Calculated properties

the perovskite phase of SmScO$_{3}$ (Pnma structure fully optimized at 0 GPa, pseudocubic axes chosen so that a ≤ b ≤ c) was studied in PBEsol on r2SCAN+rVV10 geometries (remark: not checked against measurements), where its mean Born effective charge of O along a equals -2.52 e, its mean Born effective charge of O along b equals -2.72 e and its mean Born effective charge of O along c equals -2.72 e.
Within rev-vdW-DF2, the reaction Rh(acac)(CO)2* → Rh(CO)2* + acac* on Rh(111) precovered with 10.2 O per nm² (1.57 nm² cell, acac: acetylacetonate) (remark: this method missed its lab check on clean surfaces' barriers; a lower path may have been missed) is found to have an activation barrier from the adsorbed reactant of 0.73 eV.
Within transition-state theory on r2SCAN+rVV10 (no better than guessing on published processes), the initial uptake of HfCl4 after the inhibitor pyridine (100 Pa; a full layer wherever it stays) on clean (111) surface of copper in comparison with amorphous Ta$_{2}$O$_{5}$ bearing 4.7 OH per square nanometer (precursor partial pressure 10 Pa) (remark: this method missed its lab check on sticking probabilities; first steps on ideal surfaces, not a film's selectivity; one patch of a glass that a learned potential made; the limits are for a further step that takes 1 s or no time; the slab has a lower form; this approach missed its lab check on selectivity; uptake on Cu(111) is rough; uptake on Ta2O5 may be too high) is found to have a lower limit of log10 of the uptake rate on Cu(111) over that on Ta2O5 (150 °C) of -20.7, a lower limit of log10 of the uptake rate on Cu(111) over that on Ta2O5 (250 °C) of -19.8, a lower limit of log10 of the uptake rate on Cu(111) over that on Ta2O5 (350 °C) of -7.2, a upper limit of log10 of the uptake rate on Cu(111) over that on Ta2O5 (150 °C) of -10.7, a upper limit of log10 of the uptake rate on Cu(111) over that on Ta2O5 (250 °C) of -9.4 and a upper limit of log10 of the uptake rate on Cu(111) over that on Ta2O5 (350 °C) of 0.0.
Within DFT-LDA, wz-ZnO (coherently strained (0001) film, +3% biaxial, one polarization domain) (remark: not checked against measurements) is found to have a piezoelectric constant e33 of 1.79 C/m², a piezoelectric constant e31 of -0.43 C/m², a piezoelectric constant e15 of -0.42 C/m² and a piezoelectric constant e31,f of a clamped film of -1.56 C/m².
Lu-substituted polar orthorhombic Hf$_{0.5}$Zr$_{0.5}$O$_{2}$ with Lu on 6.25% of cation sites and 1.56% of the O sites vacant to compensate it (single-domain (001) epitaxial film at +2% in-plane biaxial strain, single Hf$_{15}$Zr$_{15}$Lu$_{2}$O$_{63}$ SQS, 1 ∥ long axis, 3 ∥ polarization defined relative to the fluorite phase) was studied in GGA-PBEsol (remark: not checked against measurements), where its elastic constant C11 equals 259 GPa, its elastic constant C22 equals 347 GPa, its elastic constant C33 equals 337 GPa, its elastic constant C23 equals 108 GPa, its elastic constant C13 equals 80 GPa and its elastic constant C12 equals 84 GPa.
Within ωB97M-V//r2SCAN+rVV10, aniline adsorbed on bare MgO(100) (adsorbed as the whole molecule, 0.71 per square nanometre) is found to have an adsorption energy (negative if bound) of -1.01 eV.
Within r2SCAN+rVV10, a B atom (bonded to 4 H and B; one of 2 alike) of intact adsorbed B2H6 on clean monoclinic HfO$_{2}$($\bar{1}$11) slab (areal coverage of 0.76 per square nanometer) (remark: at best metastable, as a reacted form is lower) is found to have a shortest bond length B-H of 1.19 Å, a longest bond length B-H of 1.33 Å, a bond length B-B of 1.72 Å and a height above the adsorbate-free surface's top heavy atom of 1.9 Å.
Within HSE06 hybrid DFT, a Si dangling bond with two Ge back bonds and one O back bond near the interface between a HfO$_{2}$/SiO$_{2}$ stack and Si$_{0.75}$Ge$_{0.25}$(001) strained to the Si lattice constant (0.4 Å into the Si0.75Ge0.25 from interface 4, the lower (001) face of Si0.75Ge0.25 against SiO2, total charge 0, reaction: among the atoms of Si-Cl + H2O, a step that breaks Si-Cl and forms Si-O, Hf-Cl and Cl-H) (remark: one path at one site in one model; the reactants have a lower arrangement; not checked against measurements) is found to have an energy of the initial state relative to the neutral passivated site alone and H2O in the gas of 0.44 eV.
Within ωB97X-D3(BJ), the transition state of the gas-phase protolysis Rh(CH2CHCH2)(CO)2 + N2H4 → Rh(NH2NH)(CO)2 + CH3CHCH2 (singlet path) is found to have a H-C distance (forming bond) of 1.28 Å and a H-C Mayer bond order (forming bond) of 0.65.
Within optB88-vdW//rev-vdW-DF2, the reaction 2 Ni(dmap)2(g) + 2 SiHCl3(g) → Ni2Si(s) + 4 CH3N(CH3)CH2C(CH3)O(g) + SiCl4(g) + 2 H2(g) + 2 HCl(g) (dmap: 1-dimethylamino-2-propoxide) (remark: this method missed its lab check, putting depositions too far uphill) is found to have an electronic reaction energy of 2.40 eV, a reaction free energy with each gas at 1 bar (200 °C) of -2.63 eV, a reaction free energy with each gas at 1 bar (300 °C) of -3.53 eV and a reaction free energy with each gas at 1 bar (400 °C) of -4.44 eV.
Within r2SCAN meta-GGA, an In atom (with a share of the trapped electrons; neighbours O at 2.12, 2.33 and 2.40 Å; H at 2.43 Å; nearest metal In at 2.84 Å; 1.89 Å from the defect) at an O vacancy holding one H (charge -1; as H on metal; the missing O was bonded to 3 In and 1 Zn; nearest metals In at 1.9 Å, Zn at 2.3 Å, In at 2.3 Å, In at 2.5 Å and In at 3.7 Å) in amorphous indium gallium zinc oxide with an atomic ratio of In:Ga:Zn = 5:1:3 (remark: such values missed their lab check, which had only other elements; a learned potential made the glass; it may ionize in a larger cell; metals trap two of the electrons, and in HSE06 such forms are almost never as stable as charge +1) is found to have a quadrupole coupling C_Q of ¹¹⁵In of -412 MHz and a field-gradient asymmetry η of 0.57.
O$_{2}$ adsorbed on the (110) facet of Mo$_{3}$Si with Si as the terminating layer was studied in optB88-vdW//rev-vdW-DF2 (remark: the same calculation in rev-vdW-DF2 missed its lab check), where its adsorption energy (negative if bound) equals -2.59 eV and its formation energy (against H2O(g) and H2(g)) equals 2.18 eV.
Within GGA-PBEsol, rutile TiO$_{2}$ with 2 Gd_Ti and 1 V_O per 8-f.u. cell (Imm2 symmetry, lowest in energy of the configurations tested, zero-stress cell, axes as in ideal rutile (a ≤ b), single domain at constant strain and 0 K) (remark: the same calculation in r2SCAN+rVV10 missed its lab check; its symmetry isn't settled; undoped rutile TiO2 comes out much too soft) is found to have a permittivity between fields of ±1 MV/cm (along c) of 52.9, a polarization induced by 1 MV/cm (along c) of 4.59 μC/cm² and an energy density stored at 1 MV/cm (along c) of 2.28 J/cm³.
Within scalar-relativistic Hartree-Fock, the rhenium–gold neutral-atom pair in isolation (most stable electronic state found, E = 0 for the dissociated atoms) (remark: not checked against measurements; lacks spin-orbit coupling, which matters here) is found to have an interaction energy (1.1 Å apart) of 200.8 eV, an interaction energy (1.2 Å apart) of 127.8 eV, an interaction energy (1.3 Å apart) of 82.94 eV, an interaction energy (1.4 Å apart) of 54.98 eV, an interaction energy (1.5 Å apart) of 37.20 eV and an interaction energy (1.6 Å apart) of 25.10 eV.
Within PBE0-D3(BJ) on r2SCAN+rVV10 geometries, the reaction Si-F + H2O → Si-OH + HF of one molecule with one Si-F bond in fluorosilicate glass (SiOF) with 7% F (modelled as Si36F8O68) (at one 1.58 Å bond picked for a low product, with the attacked Si bonded to 1 F and 3 O, and the leaving F to 1 Si) (remark: not checked against measurements; the glass is a bond-switching model) is found to have an energy of the molecule beside the bond before it reacts (relative to the free gas and the empty glass) of -0.50 eV.
Within rev-vdW-DF2, surface decomposition of CH$_{3}$CHCHC(CH$_{3}$)O* to CH$_{3}$CCHC(CH$_{3}$)O* + H* on the Al termination of RuAl(100) (remark: not checked against measurements) is found to have a reaction energy (each species adsorbed separately) of 0.92 eV.
The reaction Mo(CO)6 → Mo(CO)5* + CO at a full inhibitor layer of butylphosphonic acid (bound by BuPO3H2 + OH* → PC4H10O3* + H2O; 3.4 per nm²) on OH-terminated amorphous SiO$_{2}$ (4.1 OH nm⁻²) (in-plane cell area 1.45 nm², pressure of the gas 10 Pa) was studied in transition-state theory on rev-vdW-DF2//r2SCAN+rVV10 (remark: not checked against measurements; from a constrained structure, not a true saddle; one patch of a glass that a learned potential made; the slab has a lower form; with estimated vibrations), where its log10 of the rate constant of the reaction from the adsorbed state in s⁻¹ (250 °C) equals -12.1.
Within r2SCAN+rVV10//rev-vdW-DF2, the reaction RuOF4(g) + 1/3 (CH3)3CNH2(g) → Ru(s) + 2/3 CF2O(g) + 1/3 HCN(g) + 1/3 CO(g) + 1/3 H2(g) + 8/3 HF(g) (remark: this method missed its lab check, putting depositions too far uphill) is found to have an electronic reaction energy of -1.63 eV, a reaction free energy with each gas at 1 bar (200 °C) of -3.83 eV, a reaction free energy with each gas at 1 bar (300 °C) of -4.25 eV and a reaction free energy with each gas at 1 bar (400 °C) of -4.66 eV.
Within r2SCAN on r2SCAN+rVV10 geometries, an N atom (in C10H28N5Ta; bonded to 2 C and Ta; N-C 1.32 to 1.47 Å, N-Ta 2.23 Å) of reacted Ta(NMe2)5 (split into C10H28N5Ta (on Ir and O) and 2 × H (on Ir)) on Ir(111) surface with a 1/4 ML (2×2) oxygen overlayer in fcc hollow sites (areal coverage of 0.98 per square nanometer) (remark: other products may be lower) is found to have a Bader charge of N (ground state) of -1.33 e, a Bader charge of N (with the core hole, counting its charge) of -1.26 e and an adsorbate's gain of Bader electrons with the core hole (which overstates the charge transfer) of 0.75.
The reaction Ru(EtCp)2 → Ru(EtCp)* + EtCp* (Ru(EtCp)2 = bis(ethylcyclopentadienyl)ruthenium) at a full inhibitor layer of benzenethiol (bound by PhSH → C6H5S* + ½ H2; 5.4 per nm²) on clean copper (111) surface (in-plane cell area 1.48 nm²) was studied in rev-vdW-DF2//r2SCAN+rVV10 (remark: not checked against measurements; a surface atom is drawn up, over an unknown barrier; from a constrained structure, not a true saddle), where its transition-state energy (relative to the separated reactants) equals 3.29 eV, its activation barrier (from the adsorbed state) equals 3.86 eV and its shift of the transition-state energy by the inhibitor (inhibited less uninhibited surface, each at its best site) equals 3.19 eV.
Within rev-vdW-DF2, the band of the B-Cl stretch of Cl bonded to B (mixed with the Si-B stretch of B bonded to two Cl and Si; one mode per cell) at the reacting site after the step BCl3(g) → BCl2* + Cl* (at the two atoms of one dimer (bare Si and bare Si)) on otherwise H-passivated Si(001)-(2×1) surface (2.4 nm² per periodic cell) (remark: the product may have lower forms) is found to have a mean length of the stretching bonds of 1.759 Å.
Cl_O in amorphous In-Ga-Zn-O (In:Ga:Zn = 3:2:1) was studied in HSE06 (relaxed in HSE06) (remark: a learned potential made the glass; not checked against measurements; some of its traps are shallow in r2SCAN, and may ionise in a larger cell), where its standard deviation over sites of the transition level (+1/-1) equals 0.34 eV.
Within ωB97M-V/SMD//B3LYP-D4 with no outer waters, the reaction [Fe(NO$_{3}$)$_{2}$(H$_{2}$O)$_{4}$]⁺ + NO$_{3}$⁻ ⇌ [Fe(NO$_{3}$)$_{3}$(H$_{2}$O)$_{2}$] + 2 H$_{2}$O in aqueous solution (ligand, in any protonation state: nitrate) (remark: this method missed its lab check; the method's mean absolute error on like measurements is 8.1 log units) is found to have a log10 of the binding constant at 25 °C of 5.6 and a standard Gibbs energy of reaction at 25 °C of -32.1 kJ/mol.
Rh$_{Si}$ in β-Si$_{3}$N$_{4}$ [P6$_{3}$/m] (spin state with total moment 1 μB for defect charge -2 and 0 μB for defect charge -3, metastable form of the defect at charge -2) was studied in HSE06 + one-dimensional multiphonon theory (remark: one charge is never the lowest (negative U); the spin is unsure; a lower electronic state was found; the carrier changes its orbital on the way; one vibration describes it poorly; the repulsion is overstated; such values missed their lab check badly, and real capture can be far faster), where its direct multiphonon capture cross-section at 300 K (electron capture at charge -2) equals 4.4e-18 cm², its direct multiphonon capture cross-section at 150 K (electron capture at charge -2) equals 1.6e-19 cm², its direct multiphonon capture cross-section at 450 K (electron capture at charge -2) equals 1.9e-17 cm², its direct multiphonon capture coefficient at 300 K (electron capture at charge -2) equals 6.1e-11 cm³/s and its activation energy of the capture cross-section near 300 K (electron capture at charge -2) equals 0.10 eV.
Within DD-PBE0 + transition-state theory with r2SCAN prefactors, vacant O site in amorphous In–Ga–Zn oxide (In:Ga:Zn = 5:1:6) (structure 3, 162 atoms per cell) (remark: a learned potential made the glass; not checked against measurements; the highest saddle's energy is only estimated; corrected for the glass's own relaxation) is found to have a log10 of the defect's diffusivity in cm²/s (charge +2, at 100 °C) of -22.3, a log10 of the defect's diffusivity in cm²/s (charge +2, at 200 °C) of -18.2, a log10 of the defect's diffusivity in cm²/s (charge +2, at 300 °C) of -15.5 and a log10 of the defect's diffusivity in cm²/s (charge +2, at 400 °C) of -13.6.
Within RPBE, silicon on Co sites in the B20 CoSi(001) / Ti-terminated TiN(111) coincidence interface (1.15 nm² per antisite atom, 6:15 surface unit cells, rotation angle 0°, misfit strains of 1.5% and -2.4% taken up by TiN) (remark: the same calculation in r2SCAN missed its lab check; an idealized interface, with no sites tried inside the TiN; the interface was relaxed in a higher electronic state; the conductor would break within itself first) is found to have a Rice-Wang change in the work of separation per antisite atom (negative if embrittling) (antisite atom on the TiN fracture surface) of -0.48 eV.
Within HSE06 hybrid DFT, a silicon dangling bond with three silicon back bonds near the interface of ZrO$_{2}$ on SiO$_{2}$/Si(001) (in the silicon layer, 0.7 Å away from interface 4 with SiO$_{2}$, bottom (001) face) (remark: one site in one model; one charge is only metastable; this method failed its lab check) is found to have a vertical level above valence band of Si (charge +1 to 0) of 0.28 eV, a relaxation energy after the vertical transition (charge +1 to 0) of 0.34 eV and a mass-weighted displacement ΔQ between the charge states (+1/0) of 2.9 amu^½ Å.
Within PBEsol on r2SCAN+rVV10 geometries, a freestanding ZrO$_{2}$ membrane with (101) faces and 6 cation layers, derived from the polar oIII polymorph (Pca2_1) (polar axis [001], no adsorbates) (remark: not checked against measurements; includes the effect of the field from its faces' net charge; it may have no barrier to the lower form; only metastable) is found to have an excess energy per surface area (mean of both faces, relative to the crystal) of 1.700 J/m² and an energy relative to the bulk monoclinic (P21/c) phase of 708.1 meV per cation.
Within r2SCAN+rVV10, a freestanding Hf$_{0.5}$Zr$_{0.5}$O$_{2}$ membrane with (001) faces and 6 cation layers, derived from the polar oIII polymorph (Pca2_1) (polar axis along c, alternating Hf and Zr planes, 4 H$_{2}$O adsorbed on each surface and 1 H⁺ transferred from the positive to the negative surface per 26 Å² cell) (remark: not checked against measurements) is found to have a surface stress along the cell's 5.04 Å edge (positive if tensile) of 0.32 N/m, a surface stress perpendicular to the cell's 5.04 Å edge (positive if tensile) of -1.18 N/m and a magnitude of the shear surface stress along the cell's 5.04 Å edge of 0.37 N/m.
Within r2SCAN meta-GGA, an O atom (bonded to 1 In, 2 Ga and 1 Zn at 1.90 to 2.19 Å) in amorphous indium gallium zinc oxide with an atomic ratio of In:Ga:Zn = 2:2:1 (pristine, quenched model 2) (remark: such values missed their lab check; a learned potential made the glass) is found to have a quadrupole coupling C_Q of ¹⁷O of -3.59 MHz and a field-gradient asymmetry η of 0.50.
The reaction Si-OH + NH3 → Si-NH2 + H2O of one molecule with one Si-OH bond in amorphous SiO2 with one OH group to six Si (modelled as Si36O75H6) (at one 1.62 Å bond picked for a low product, with the attacked Si bonded to 4 O, and the leaving O to 1 H and 1 Si at an angle of 114° to the bond) was studied in PBE0-D3(BJ) on r2SCAN+rVV10 geometries (remark: barely checked against measurements; the glass is a bond-switching model; other bonds change too; probably about 0.2 eV too low, to judge by coupled cluster on molecules; the highest of 2 saddles; includes the molecule's move from another atom, where it may react more easily), where its activation barrier (from the molecule's lowest state beside the bond) equals 1.69 eV.
Within scalar-relativistic ωB97M-V, the arsenic–yttrium neutral-atom pair in isolation (lowest electronic state found, head-on collision, vs. center-of-mass energy) (remark: not checked against measurements) is found to have a distance of closest approach (at 1000 eV) of 0.618 Å and a distance of closest approach (at 3000 eV) of 0.4367 Å.